Simulation summary

With RPBE, we obtain for neutral Ca_{i} in CaSbAsO6 (P312) (27-site supercell, all Δμ = 0 relative to the elemental phases) (remark: doubtful: it includes the strain energy of another functional's geometry) an energy of formation of 0.44 eV.
With r²SCAN+rVV10, we obtain for a neutral Se-on-Ge antisite (site 3 of 4) in Ge4SSe3 (Pm) (32-atom cell, from the pure elements) (remark: doubtful: it includes the strain energy of another functional's geometry) an energy of formation of 1.56 eV.
With PBE, we obtain for neutral Ge_{i} in Ge3N4 (I-43d) (N-rich limit, 28-atom supercell) (remark: doubtful: it includes the strain energy of another functional's geometry) an energy of formation of 7.73 eV.
With PBE, we obtain for neutral V_{Si} in GeSiO4 (P2_1) (24-site supercell, all Δμ = 0 relative to the elemental phases) an energy of formation of 15.10 eV.
With r2SCAN, we obtain for neutral In_{P} (site 6 of 8) in In3Al5P8 (Cm) (32-site supercell, all Δμ = 0 relative to the elemental phases) (remark: doubtful: it includes the strain energy of another functional's geometry) an energy of formation of 3.79 eV.
With PET-OMAD-S (machine-learned potential), we obtain for neutral N_{As} in Ga3AlN2As2 (Cmm2) (32-site supercell, all Δμ = 0 relative to the elemental phases) an energy of formation of -0.82 eV.
With PET-OMat-S (machine-learned potential), we obtain for a neutral P vacancy (site 1 of 7) in GaIn6P7 (R3m) (42-atom cell, from the pure elements) an energy of formation of 2.08 eV.
Calculations on neutral Cu_{i} in SnGe4Si (P3m1) (54-site supercell, all Δμ = 0 relative to the elemental phases) with vdW-DF-cx (remark: doubtful: it includes the strain energy of another functional's geometry) yield an energy of formation of 1.49 eV.